First-principles data

We ran HISS on the oxygen-vacancy complex with 2 hydrogen atoms near the interface of Al<sub>2</sub>O<sub>3</sub>-capped 4H-SiC(0001) (0.8 Å into the amorphous Al2O3 from interface 1, the Si face, (0001), of 4H-SiC against Al2O3) (remark: one site in one model; a lower structure may be missing; the passivant doesn't stay bonded at the defect; not checked against measurements) and found that its binding energy (positive if bound) relative to 2 free H atoms (Fermi level at the VBM of 4H-SiC) is 6.45 eV.
We ran r2SCAN on an N vacancy with added 2 H near the interface of Si3N4 on Si(001) (0.3 Å into the amorphous Si3N4 from interface 1) (remark: one site in one model; a nearby site is lower; a lower state of another sort isn't counted; not checked against measurements) and found that its energy released on binding 2 free H atoms at constant charge +1 is 8.40 eV.
When an O vacancy with added 2 H near the interface of SiO2 on the polar faces of 4H-SiC (5.0 Å into the amorphous SiO2 from interface 1, the Si face, (0001), of 4H-SiC against SiO2) is calculated with r2SCAN (remark: one site in one model; not checked against measurements), the energy released on binding 2 free H atoms at constant charge 0 is 6.14 eV, the binding energy (positive if bound) relative to 2 free H atoms (Fermi level at the VBM of 4H-SiC) is 6.14 eV, the binding energy (positive if bound) relative to 2 free H atoms (Fermi level at mid-gap of 4H-SiC) is 6.14 eV and the binding energy (positive if bound) relative to 2 free H atoms (Fermi level at the CBM of 4H-SiC) is 6.14 eV.
When a complex of one nitrogen vacancy and 2 hydrogen atoms near the interface of Al<sub>2</sub>O<sub>3</sub> on GaN(0001) (0.9 Å into the GaN from interface 2, the N face, (000-1), of GaN against Al2O3) is calculated with r2SCAN (remark: one site in one model; includes a wider rearrangement of the stack; the defect moves or rebonds away from this site; an unsure charge correction; the passivant doesn't stay bonded at the defect; not checked against measurements), the binding energy of 2 H atoms with respect to free atoms, positive for bound, Fermi level at the GaN valence-band edge is 5.88 eV.